First-principles data

a-SiO2 with a surface OH coverage of 4.1 per nm², reaction O-H* + Hf(MeCp)2Me(OMe) → O-Hf(MeCp)2(OMe)* + CH4 (Hf(MeCp)2Me(OMe) = methoxo(methyl)bis(methylcyclopentadienyl)hafnium) at a full inhibitor layer of trimethoxy(propyl)silane (bound by Si(nPr)(OMe)3 + H* → SiC5H13O2* + CH4O; 2.8 per nm²), less one molecule per cell,, 1.45 nm² cell by r2SCAN+rVV10 (remark: an unconfirmed saddle; one patch of a glass that a learned potential made; the slab has a lower form) => reacting H–C bond distance at the saddle point 1.33 angstrom, reacting Hf–O bond distance at the saddle point 2.81 angstrom, reacting O–H bond distance at the saddle point 1.28 angstrom, reacting Hf–C bond distance at the saddle point 2.44 angstrom
amorphous HfO2 with 6.7 OH per nm², reaction O-H* + Ru(EtCp)2 → O-Ru(EtCp)* + EtCpH (Ru(EtCp)2 = bis(ethylcyclopentadienyl)ruthenium) at a full inhibitor layer of trimethoxy(propyl)silane (bound by Si(nPr)(OMe)3 + H* → SiC5H13O2* + CH4O; 2.5 per nm²), less one molecule per cell,, 1.19 nm² cell by r2SCAN+rVV10 (remark: a surface atom is drawn up, over an unknown barrier; an unconfirmed saddle; one patch of a glass that a learned potential made) => reacting H–C bond distance at the saddle point 1.27 angstrom, reacting Ru–O bond distance at the saddle point 2.06 angstrom, reacting O–H bond distance at the saddle point 1.35 angstrom, reacting Ru-C distance at the transition state, shortest of 5 2.23 angstrom, d(Ru–C)_TS, longest of 5 reacting pairs 3.00 angstrom
NH2/NH-terminated amorphous Si3N4 (4.3 NH2/nm², 4.3 NH/nm²), reaction N-H* + Mo(MeCp)(CO)2(NO) → N-Mo(CO)2(NO)* + MeCpH (Mo(MeCp)(CO)2(NO) = dicarbonyl(methylcyclopentadienyl)(nitrosyl)molybdenum) at a full inhibitor layer of acetic acid (bound by AcOH + NH2* → C2H3O2* + NH3; 4.3 per nm²), 1.16 nm² cell by r2SCAN+rVV10 (remark: one patch of a glass that a learned potential made; the slab has a lower form) => reacting H–C bond distance at the saddle point 1.47 angstrom, reacting Mo–N bond distance at the saddle point 2.36 angstrom, reacting N–H bond distance at the saddle point 1.39 angstrom, reacting Mo-C distance at the transition state, shortest of 5 2.58 angstrom, d(Mo–C)_TS, longest of 5 reacting pairs 3.41 angstrom